{"compound": "V2SiO5", "space_group": "I41/amd", "system": "Zr substituting for V, 1 in 8", "method": "r2SCAN meta-GGA", "substitution energy [eV]": -2.2}
{"compound": "Sn2Pt3SSe9", "space_group": "P3m1", "system": "neutral Se-on-Pt antisite (site 1 of 3), 45-atom cell", "method": "optB88-vdW", "theoretical gap between filled and empty levels [eV]": 0.000}